According to DFT-r2SCAN, TiRuAl2 (F-43m) (remark: signs depend on the cell's orientation) has a piezoelectric strain constant d14 of -2.6 pC/N.
At the r²SCAN+rVV10 and r²SCAN level, ordered MoTe0.5Se1.5 (#156) (remark: signs depend on the cell's orientation) shows a piezoelectric strain constant d15 of -1.9 pC/N, a piezoelectric strain constant d22 of 0.3 pC/N, a piezoelectric strain constant d31 of 0.1 pC/N and a piezoelectric strain constant d33 of -3.4 pC/N.
According to DFT-r2SCAN, IrSbS (#29) (remark: signs depend on the cell's orientation) has a piezoelectric strain constant d15 of -1.8 pC/N, a piezoelectric strain constant d24 of -0.4 pC/N, a piezoelectric strain constant d31 of -0.3 pC/N, a piezoelectric strain constant d32 of 0.0 pC/N and a piezoelectric strain constant d33 of 0.7 pC/N.
According to DFT-r2SCAN, Na2CdGe2S6 (#9) (remark: signs depend on the cell's orientation) has a piezoelectric strain constant d11 of 4.3 pC/N, a piezoelectric strain constant d12 of -4.2 pC/N, a piezoelectric strain constant d13 of 3.5 pC/N, a piezoelectric strain constant d15 of 5.5 pC/N, a piezoelectric strain constant d24 of 4.8 pC/N and a piezoelectric strain constant d26 of -10.0 pC/N.
At the r²SCAN+rVV10 and r²SCAN level, TiO(IO3)2 (#36) (remark: signs depend on the cell's orientation) shows a piezoelectric strain constant d15 of 2.8 pC/N, a piezoelectric strain constant d24 of 1.3 pC/N, a piezoelectric strain constant d31 of 0.1 pC/N, a piezoelectric strain constant d32 of 1.9 pC/N and a piezoelectric strain constant d33 of 13.9 pC/N.
At the DFT-r2SCAN level, Al2CS (#115) (remark: signs depend on the cell's orientation) shows a piezoelectric strain constant d15 of -0.7 pC/N and a piezoelectric strain constant d31 of 0.6 pC/N.
At the r²SCAN+rVV10 and r²SCAN level, Ca2ZnBi2 (#36) (remark: signs depend on the cell's orientation) shows a piezoelectric strain constant d15 of -1.9 pC/N, a piezoelectric strain constant d24 of -12.6 pC/N, a piezoelectric strain constant d31 of -16.5 pC/N, a piezoelectric strain constant d32 of -26.0 pC/N and a piezoelectric strain constant d33 of 74.3 pC/N.
At the r²SCAN+rVV10 and r²SCAN level, Se2S (#4) (remark: signs depend on the cell's orientation) shows a piezoelectric strain constant d14 of 8.6 pC/N, a piezoelectric strain constant d16 of 11.1 pC/N, a piezoelectric strain constant d21 of 0.3 pC/N, a piezoelectric strain constant d22 of 5.8 pC/N, a piezoelectric strain constant d23 of -0.4 pC/N and a piezoelectric strain constant d25 of 9.0 pC/N.